Computed values

Formula, System, Theory, Remark, "Vertical charge transition level (-1 → -2, at the charge--1 geometry) above the valence band edge of monolayer WSe₂ [eV]", Relaxation energy after the vertical transition from charge -1 to -2 [eV], "Vertical charge transition level (-2 → -1, at the charge--2 geometry) above the valence band edge of monolayer WSe₂ [eV]", Relaxation energy after the vertical transition from charge -2 to -1 [eV], "1D configuration coordinate offset ΔQ, charge states -1/-2 [amu^½ Å]"
V_W near the a-HfO₂/1L-WSe₂ interface, "3.2 Å deep in single-layer WSe₂ (interface 1), Se-coordinated site, CN = 6", HSE06+D3(BJ), one site in one model; the carrier is trapped on other atoms nearby; this method missed its lab check, 1.08, 0.26, 0.62, 0.20, 3.0